Simulation summary

Compound	Space group	Case	Theory	Result
Ti4Co3Cu	No. 47	+3% [100]/[010] shear strain	PET-OMat-S (machine-learned potential)	frequency of the lowest Γ-point optical mode (negative values denote imaginary frequencies) -30.09 cm⁻¹
MgGeTe2	R-3m	-	r2SCAN-L	E_f -0.44 eV per atom